DFT results

CN2Nb2W (P3m1), neutral missing niobium atom (next to 3 C and 3 N), 24-atom cell, chemical potentials of the pure elements
functional: DFT (PBE)
defect formation energy: 4.09 eV

Hf2S6Zr, 2D slab
functional: DFT (PBE)
electron affinity: 5.19 eV

Cs3CuO (P63/mmc)
functional: DFT (r2SCAN)
density: 4.010 g/cm³
mean distance to the nearest neighbour: 3.057 Å
lattice constant a: 7.988 Å
lattice constant c: 7.168 Å
mean distance from Cu to its 12 nearest neighbours: 4.163 Å

HfGe2SiO8 (Pm)
functional: r2SCAN+rVV10
hole mass (harmonic mean over directions): 1.527 m_e

nevskite (BiSe) (P-3m1)
functional: PBE+D3(BJ)
lattice constant a: 4.213 Å
lattice constant c: 22.65 Å
experiment: a = 5.99 Å (298 K)

O4RuTi (Cmmm), (100)-oriented surface, t_film = 9.7 Å
functional: WC
work function: 5.79 eV

Ag2AlCu (Cm), (010)-oriented surface, t_film = 5.9 Å
functional: DFT (r2SCAN)
density of states within about 0.2 eV of the Fermi level: 0.254 states/eV per atom

LaLiSb2 (P4/nmm), (100)-oriented surface, t_film = 6.5 Å
functional: DFT (PBEsol)
surface energy: 1.00 J/m²

hcp Cu (P63/mmc), (10-11) surface, 3.9 Å film
functional: DFT (PBE)
mean distance to the nearest neighbour: 2.516 Å
distance between the film's outermost nuclei: 2.214 Å
shortest distance between two atoms: 2.498 Å

half-Heusler LiZnAs (F-43m)
functional: PET-OMAD-S (machine-learned potential)
longitudinal speed of sound in a polycrystal: 4.839 km/s
transverse speed of sound in a polycrystal: 2.933 km/s
elastic Debye temperature: 375.8 K

Mg3O5Zn2 (C2/m), (100)-oriented surface, t_film = 4.3 Å
functional: DFT (LDA)
surface energy: 2.87 J/m²

InAlGa2O6 (R3)
functional: DFT (PBE)
mean electron mass: 0.23 electron masses

tiemannite (mercury selenide), (110)-oriented surface, t_film = 6.6 Å
functional: DFT (PBEsol)
calculated band gap: 0.62 eV
experiment: bulk HgSe (F-43m): band gap = 0.0 eV (zero-gap material)

Zn2PI, neutral Zn vacancy (3-fold site) in a sheet, 36-atom cell
functional: DFT (PBE)
remark: doubtful
work function: 4.13 eV

epsilon-dititanium nitride, (100)-oriented surface, t_film = 14.9 Å
functional: DFT (PBE)
density of states within about 0.2 eV of the Fermi level: 0.826 states/eV per atom

stishovite (SiO2) (P42/mnm), (001) surface, 6.7 Å film
functional: revPBE
remark: doubtful: it includes the strain energy of another functional's geometry
surface energy: 2.43 J/m²
experiment: SiO2 (amorphous): mean surface energy = 0.259 J/m² (296 K, surface in air, HF solution calorimetry)